Calculated properties

BeZn3S4 (P-43m, no. 215) by HSE06 => volume 18 Å3/atom
Ga3Sc5N7P (P3m1, no. 156) by LAK => me* 0.27 m₀
TaIr3Ga2 (P4/mmm, no. 123), at 5 GPa by PET-MAD-S 1.6 (machine-learned potential) => polycrystalline shear modulus in the Voigt-Reuss-Hill approximation 110.0 GPa, polycrystalline Young's modulus (Hill) 286.9 GPa, C11 420.0 GPa, C12 143.5 GPa, C13 181.7 GPa, C33 347.9 GPa
GaBN2 (Aem2, no. 39) by rev-vdW-DF2 => volume 11 Å3/atom